According to PBE, a neutral vacant tantalum site (site 1 of 2) in Ta₂YLaO₈ (C2) (24-atom cell) has a net spin magnetic moment per cell of 1 μ_B and a largest local magnetic moment (spin contribution) of 0.398 μ_B.